DFT results

1. bare cubic TaN(100), distorted, reaction C4H12NSi* → CH3* + C3H9NSi* at a full inhibitor layer of bis(dimethylamino)dimethylsilane (bound by SiMe2(NMe2)2 → SiC4H12N* + C2H6N*; 1.3 per nm²), 1.54 nm² supercell: RPBE//r²SCAN+rVV10 (remark: r2SCAN+rVV10 missed its lab check on layers' densities and losses; a structure isn't fully relaxed; its electronic state is in doubt; the ideal slab's distortion is peculiar to this cell) reaction barrier 1.67 eV
2. amorphous HfO2 with 6.7 OH per nm², reaction C2H5S2* → C2H4S + S* + H* at a full inhibitor layer of 1,2-ethanedithiol (bound by ethanedithiol + OH* → C2H5S2* + H2O; 3.3 per nm²), 1.19 nm² cell: optB88-vdW//r²SCAN+rVV10 (remark: r2SCAN+rVV10 missed its lab check on layers' densities and losses; one patch of a glass that a learned potential made) reaction barrier 2.28 eV, ΔE$_{rxn}$ to the adsorbed products 1.06 eV, ΔE$_{rxn}$ (separated products) 1.92 eV, energy cost of desorbing the volatile by-product 0.85 eV